Crystal  System  Functional  Bond length Mo-H [Å]  Shortest bond length Mo-Mo [Å]  Longest bond length Mo-Mo [Å]
bare Mo(110)  surface Mo atom (bonded to H and 10 Mo; level with the adsorbate-free surface's top heavy atom) beside intact adsorbed Hf(OtBu)4, coverage 0.65 per nm²  r2SCAN+rVV10  2.13  2.67  3.16